Simulation summary

formula	symmetry	case	functional	mean atomic volume [Å³/atom]
Mo₂Re₂S₃Te₅	P3m1	pressurized to 0.5 GPa	r2SCAN+rVV10	22
NaHg₂GaS₄	I4̄2m	-	PET-MAD-S 1.6 (machine-learned potential)	25